DFT results

r²SCAN+rVV10 gives monoclinic (P21/c) ZrO2 with Sr on 6.25% of the cation sites and Nb on 12.5% of the cation sites (stress-free, one quasi-random Zr26Nb4Sr2O64 cell) (remark: not checked against measurements) a Hill bulk modulus, BH of 160 GPa and a GH of 88 GPa.
r²SCAN+rVV10 predicts that monoclinic (P21/c) HfO2 with Sr on 3.12% of the cation sites and Ta on 6.25% of the cation sites (stress-free, one quasi-random Hf29Ta2SrO64 cell) (remark: not checked against measurements) has a Hill bulk modulus, BH of 182 GPa and a GH of 101 GPa.
PBEsol predicts that the polar Pca2₁ phase of Hf0.75Zr0.25O2 with 12.5 cat.% Ga and compensating vacancies on 3.12% of O sites (stress-free, one quasi-random Hf21Zr7Ga4O62 cell) (remark: not checked against measurements) has a Hill bulk modulus, BH of 186 GPa and a GH of 82 GPa.
LDA predicts that polar orthorhombic (Pca21) Hf0.5Zr0.5O2 with Sc on 12.5% of the cation sites and W on 6.25% of the cation sites (stress-free, one quasi-random Hf13Zr13Sc4W2O64 cell) (remark: not checked against measurements) has a Hill bulk modulus, BH of 211 GPa and a GH of 108 GPa.